Computed values

Compound; Symmetry; Theory; Lowest optical phonon frequency at Γ (imaginary shown as negative) [cm^-1]
ordered AlIn0.5Ga0.5O3; P-6m2; MACE-MPA-0 (machine-learned potential); -207.7
In2AlPAs2; P3m1; PET-OMAD-S (machine-learned potential); 43.29
hcp Cu; P63/mmc; r2SCAN meta-GGA; 109.3
diantimony tritelluride (Sb2Te3); R-3m; PET-OMAD-S+D3(BJ) (machine-learned potential); 57.59